{"formula": "Sr(OH)2·H2O", "sg": "Pmc2_1, No. 26", "xc": "r²SCAN+rVV10", "formation energy from the elements [eV/atom]": -1.68, "experimental value": "formation enthalpy -302.3 kcal/mol for Sr(OH)2(H2O) (298 K)"}
{"formula": "Hf4Ir2In5", "sg": "P2/m, No. 10", "xc": "r2SCAN meta-GGA", "real part of the dielectric constant at a wavelength of 633 nm": 0.47, "Im(ε) at 633 nm": 22}
{"formula": "Zn3Al2S6", "sg": "R3, No. 146", "xc": "r²SCAN shifted to the HSE06 gap", "zero-frequency electronic refractive index": 2.21, "ε_inf": 4.89, "n at 589 nm": 2.29, "long-wavelength refractive-index anisotropy": 0.022, "Δn at 589 nm": 0.024, "Abbe number": 22}
{"formula": "LaCoZn2Ga", "sg": "P4/mmm, No. 123", "xc": "r2SCAN meta-GGA", "CIELAB lightness L*": 76, "CIELAB a*": 0.00, "CIELAB b* (+ yellow, − blue)": 5, "chroma (C*_ab)": 5}
{"formula": "SrFeO2Br", "sg": "C2/m", "xc": "r²SCAN+U", "net spin moment [Bohr magnetons per atom]": 0.00}
{"formula": "BaPtAl4", "sg": "Pmma, No. 51", "xc": "r2SCAN meta-GGA", "calculated SOC-corrected band gap [eV]": 0.00}
{"formula": "LiTl(IO3)4", "sg": "P-1, No. 2", "xc": "r²SCAN+rVV10", "hole DOS effective mass [m_0]": 3.4, "N_v at room temperature [per cm³]": 1.6e+20, "energy separation ΔE to the next valence band [eV]": 0.14}
{"formula": "Ni3ZnSi5", "sg": "C2/c, No. 15", "xc": "r2SCAN meta-GGA", "volume-normalized absorption cross section of a small nanosphere in water (400–700 nm) [μm²/μm³]": 12, "volume-normalized absorption cross section of a small nanosphere in water (700–1350 nm) [μm²/μm³]": 10}
{"formula": "PbZnInBr5", "sg": "C2/c, No. 15", "xc": "r²SCAN+rVV10", "per-atom electron population of the occupied Pb(6s) states": 2.0, "centroid of the occupied Pb 6s PDOS (E_VBM = 0) [eV]": -6.67, "per-atom electron population of the occupied Pb(6p) states": 1.4, "per-atom electron population of the occupied Zn(3d) states": 10, "centroid of the occupied Zn 3d PDOS (E_VBM = 0) [eV]": -6.13, "per-atom electron population of the occupied In(5s) states": 2.0}
{"formula": "KSrPrBr6", "sg": "P-31c", "xc": "HSE06 hybrid DFT", "remark": "4f levels left out", "calculated band gap [eV]": 5.35}
{"formula": "Pd4AgAu4", "sg": "I4/mmm, No. 139", "xc": "r2SCAN meta-GGA", "average volume of palladium atoms by Bader partitioning [Å^3]": 15.4, "average volume of silver atoms by Bader partitioning [Å^3]": 14.8, "average volume of gold atoms by Bader partitioning [Å^3]": 17.5}
{"formula": "Pd2AgCd3", "sg": "P4/mmm, No. 123", "xc": "r2SCAN meta-GGA", "real part of the dielectric constant at a wavelength of 633 nm": -10, "Im(ε) at 633 nm": 5.9}
{"formula": "NaVWO6", "sg": "Cm, No. 8", "xc": "r²SCAN + SOC", "valence-band spin splitting [meV]": 11, "conduction band spin-splitting energy [meV]": 20}
{"formula": "KMnNpTe3", "sg": "P2_1/m, No. 11", "xc": "HSE06 hybrid DFT", "calculated minimum direct energy gap [eV]": 1.79}
{"formula": "AgSnSb2Te4", "sg": "P2/m, No. 10", "xc": "r²SCAN+rVV10", "V/N [Å^3/atom]": 29.4}
{"formula": "NiAlCrO4", "sg": "P4_122, No. 91", "xc": "r²SCAN+U", "hydrostatic pressure coefficient of the energy gap [meV/GPa]": 8.0, "calculated volume deformation potential of the band gap a_V [eV]": -1.77, "calculated a_V (lowest direct gap) [eV]": -1.65, "volume scaling exponent of the magnetic moment": 0.14, "bulk modulus [GPa]": 222}
{"formula": "RbK3Na2Cl6", "sg": "C2/m", "xc": "r²SCAN+rVV10", "hole eff. mass (4° from bc-plane normal) [m_0]": 4.2, "b-axis hole effective mass [m_0]": 5.1, "effective mass of holes at 4° to the c-axis [m_0]": 5.2}
{"formula": "SnBiSb2", "sg": "R-3m, No. 166", "xc": "r²SCAN+rVV10", "per-atom electron population of the occupied Bi(6p) states": 2.9, "mean energy of the filled bismuth 6p states measured from the Fermi level [eV]": -3.16, "per-atom electron population of the occupied Sb(5s) states": 1.7, "mean energy of the filled antimony 5s states measured from the Fermi level [eV]": -9.05, "per-atom electron population of the occupied Sb(5p) states": 3.3, "mean energy of the filled antimony 5p states measured from the Fermi level [eV]": -2.75}
{"formula": "Y2FeNiAl4", "sg": "Amm2, No. 38", "xc": "r2SCAN meta-GGA", "electric field gradient V_zz at Fe [×10²¹ V/m²]": -1.79, "EFG asymmetry parameter η at the Fe site": 0.06, "electric field gradient V_zz at Ni [×10²¹ V/m²]": 3.02, "EFG asymmetry parameter η at the Ni site": 0.06, "Ni quadrupolar coupling magnitude [MHz]": 11.8, "highest-frequency Ni NQR line [MHz]": 5.92}
{"formula": "Cs2DyLuS4", "sg": "P-3m1, No. 164", "xc": "r²SCAN+rVV10", "electron band mass [m_0]": 0.49}
{"formula": "C6H2PO2F5", "sg": "P2_1, No. 4", "xc": "HSE06 hybrid DFT", "calculated minimum direct energy gap [eV]": 5.11, "calculated SOC-corrected band gap [eV]": 5.05}
{"formula": "PuB4", "sg": "P4/mbm, No. 127", "xc": "r2SCAN meta-GGA", "maximum spin moment within an atomic sphere [μ_B]": 4.50, "ΔE (lowest non-altermagnetic order minus lowest altermagnetic order) [meV per magnetic atom]": -147}
{"formula": "RbSnF3", "sg": "Pmmn, No. 59", "xc": "r²SCAN + SOC", "valence-band spin splitting [meV]": 0.00, "linear-in-k valence-band spin-splitting parameter [eV Å]": 0.00, "conduction band spin-splitting energy [meV]": 0.00, "conduction-band spin-splitting coefficient α [eV Å]": 0.00}
{"formula": "Ni3VTe2S2", "sg": "Cmm2, No. 35", "xc": "r2SCAN meta-GGA", "Drude plasma energy ħΩ_p [eV]": 2.23, "root mean square (RMS) electron velocity on the Fermi surface [×10⁵ m/s]": 2.45, "interconnect figure of merit ρλ [×10⁻¹⁶ Ω m²]": 26.2, "ω_p,min [eV]": 1.89, "largest intraband plasma frequency [eV]": 2.68, "best-axis ρλ [×10⁻¹⁶ Ω m²]": 16.9}